First-principles data

| Compound | System | Functional | Remark | Isotropic hyperfine coupling constant A<sub>iso</sub> of the 27Al nucleus with the most spin density, charge state 0 [MHz] |
|---|---|---|---|---|
| O vacancy with added F near the Al<sub>2</sub>O<sub>3</sub>/As-terminated In<sub>0.5</sub>Ga<sub>0.5</sub>As(001) interface | 1.8 Å into the amorphous Al2O3 from interface 1, the upper As-terminated (001) face of In0.5Ga0.5As against Al2O3 | DFT-HSE06 | one site in one model; this method missed its lab check | 242.2 |
| an O vacancy with added H near the interface of amorphous HfO2 on amorphous Al2O3 | 5.0 Å into the amorphous Al2O3 from interface 1 | DFT-HSE06 | one site in one model; this method missed its lab check | 869.0 |